First-principles data

With LAK on r²SCAN geometries, we obtain for a Ga atom (bonded to 4 O; 3.29 Å from the defect) at an O vacancy holding one H (charge +1; as H on metal; the missing O was bonded to 2 In and 2 Zn; nearest metals Zn at 2.0 Å, In at 2.1 Å, In at 2.1 Å, Ga at 3.7 Å and Ga at 3.7 Å) in amorphous phase of In-Ga-Zn-O with 5:1:6 cation stoichiometry (remark: such values missed their lab check; a learned potential made the glass; includes a lasting rearrangement of the glass) a ⁷¹Ga quadrupole coupling constant (C_Q) of -12.4 MHz.
With BEEF-vdW on rev-vdW-DF2 geometries, we obtain for an ordered monolayer of the phosphonic acid C4H11O3P (R-PO(OH)2 → RPO3H* + H*, R = butyl, H* on a surface anion) on bare tetragonal SrTiO3(001), TiO2-ended (grafting density 3.3 molecules/nm², 1 per simulation cell) (remark: this kind of calculation missed its lab check; such changes were mostly too negative) a ΔWF upon coating (vacuum-level offset, band bending not included) of -0.83 eV.
With r²SCAN, we obtain for a Zn atom (with a share of the trapped electrons; neighbours O at 1.90, 1.94 and 2.19 Å; nearest metal In at 2.72 Å; 1.76 Å from the defect) at an O vacancy with one H 3.8 Å away (charge -1; as H on metal; the missing O was bonded to 3 In and 1 Zn; the metals nearest to the vacant site are Zn at 1.8 Å, In at 1.8 Å, In at 2.2 Å, Zn at 2.9 Å and In at 3.2 Å) in amorphous In-Zn oxide (In:Zn = 2:1) (remark: not checked against measurements; a learned potential made the glass; it may ionize in a larger cell; metals trap two of the electrons, and in HSE06 such forms are almost never as stable as charge +1; without the cell's charged background, about 0.2 eV higher per unit of positive charge; with the core hole its sign may differ) an initial-state contribution to the Zn 1s binding energy shift from the average over Zn atoms in the defect-free film of 0.70 eV and a Zn 1s BE shift (initial state only, same atom, defective minus pristine) of 0.85 eV.
Calculations on B on Si's site next to C on Si's site in 4H-SiC (P63mc) (4H polytype, charge 0, spin 1/2, on the quasi-cubic site of Si and the quasi-cubic site of Si, about C1 symmetry, nucleus: C with 1 C at 1.67 Å and 3 Si at 1.92 to 1.94 Å, 2.53 Å from the atom with the most spin) with PBEsol on HSE06 geometries yield a carbon-13 contact hyperfine coupling of 43.3 MHz, a b(¹³C) (where A∥ = a + 2b) of 5.94 MHz and a local spin population from Voronoi analysis of 0.058 electrons.
Calculations on the hcp Ru (11-23)[1-100] symmetrical tilt grain boundary containing Ni (substituted for Ru, areal solute concentration 1.21 atoms/nm²) with PBEsol + Landauer transport (remark: the same calculation in r2SCAN missed its lab check on pure metals' clean boundaries; may not be converged) yield a solute-induced increase in specific grain boundary resistance of -0.008 fΩ m², a Sharvin-corrected specific resistance of 0.639 fΩ m², a 1 − T̄ (T̄ = mean electron transmission probability) of 52.5 % and a Landauer G/A of 0.8212 ×10¹⁵ S/m².
Calculations on N2H4 on Mo(110) with 4.5 preadsorbed N(CH3)2 per nm² (cell cross-section 1.12 nm^2) with RPBE//rev-vdW-DF2 (remark: the same calculation in rev-vdW-DF2 missed its lab check on clean surfaces; the layer rearranges into a higher form than its reference, and a lower one may exist) yield an adsorption energy (negative values indicate binding) of 0.15 eV and an adsorption energy relative to that on the clean surface (positive = destabilized) of 1.06 eV.
With r²SCAN+rVV10, we obtain for polar orthorhombic (Pca21) Hf0.5Zr0.5O2 with Ba on 3.12% of the cation sites and compensating vacancies on 1.56% of the O sites ((001) film at -3% biaxial strain, one quasi-random Zr16Hf15BaO63 cell, uniform polarization reversal with oxygen crossing the cation planes, through Pbcm) a cell volume per cation at the saddle point of 32.50 Å³ and a theoretical band-gap energy (at the transition state) of 4.1 eV.
With ωB97M-V//r²SCAN+rVV10, we obtain for SiHCl3 adsorbed on bare rutile-phase TiO2(110) (coverage 0.87 per nm², reacted: split into SiHCl2 (on O and Ti) and Cl (on Ti), 1 Si-Cl bond opened) (remark: not checked against measurements; depends on the slab's thickness; other products may be lower) a reactive adsorption energy E_ads vs. gas-phase adsorbate (more negative = stronger binding) of -2.17 eV.